Within PET-OMAD-S (machine-learned potential), the cubic gallium(III) phosphide (110) surface (d_slab = 5.8 Å) is found to have a surface energy of 0.9 J/m2. Measurements on the (110) surface of GaP (F-43m) find a surface energy of 0.94 J/m² ((110) face, fracture energy, fracture experiments).
Within PBEsol, the zinc-blende ZnTe (110) surface (d_slab = 10.9 Å) (remark: doubtful: it includes the strain energy of another functional's geometry) is found to have a surface energy of 0.3 J/m2. In experiments on it, the surface energy is 0.56 J/m² ((110) face, fracture energy, fracture experiments).
The (11-20) surface of AgIn (P3m1) (7.8 Å film) was studied in PET-OMAD-S (machine-learned potential), where its surface energy equals 0.6 J/m2.
The (111) surface of Fe3Si (Pm-3m) (8.3 Å film) was studied in PBE, where its surface energy equals 1.8 J/m2.
Within WC, the WC-type molybdenum monocarbide (11-20) surface (d_slab = 8.7 Å) (remark: doubtful: it includes the strain energy of another functional's geometry) is found to have a surface energy of 3.7 J/m2.
The (100) surface of Cu3Se2 (P-421m) (9.4 Å film) was studied in MACE-MPA-0 (machine-learned potential), where its surface energy equals 0.8 J/m2.
the rhombohedral antimony (11-20) surface (#166) (d_slab = 8.8 Å) was studied in PBE, where its surface energy equals 0.3 J/m2.
Within AM05, the (110) surface of Hf2CN (P4/mmm) (9.1 Å film) (remark: doubtful: it includes the strain energy of another functional's geometry) is found to have a surface energy of 1.7 J/m2.
Within PBE, the (001) surface of BaSi (Cmcm) (4.1 Å film) (remark: doubtful: it includes the strain energy of another functional's geometry) is found to have a surface energy of 0.5 J/m2.
Within r2SCAN, the B2 ScRu (110) surface (d_slab = 18.2 Å) (remark: doubtful: it includes the strain energy of another functional's geometry) is found to have a surface energy of 2.1 J/m2.
The (11-20) surface of BaAlSi (P-6m2) (4.3 Å film) was studied in LDA (remark: doubtful: it includes the strain energy of another functional's geometry), where its surface energy equals 1.0 J/m2.
the PtPdGe2 (010) surface (#26) (d_slab = 6.2 Å) was studied in r2SCAN (remark: doubtful: it includes the strain energy of another functional's geometry), where its surface energy equals 1.7 J/m2.
Within PET-MAD-S 1.6 (machine-learned potential), the AuCu3-type YIn3 (111) surface (d_slab = 7.9 Å) is found to have a surface energy of 0.8 J/m2.
the NaYZnN2 (100) surface (#107) (d_slab = 5.3 Å) was studied in PBE, where its surface energy equals 1.3 J/m2.
The (11-20) surface of Zn5S4Se (R3m) (7.7 Å film) was studied in PBEsol, where its surface energy equals 0.5 J/m2.
Within PBE, the IrPtSi2 (010) surface (#11) (d_slab = 3.5 Å) (remark: doubtful: it includes the strain energy of another functional's geometry) is found to have a surface energy of 1.4 J/m2.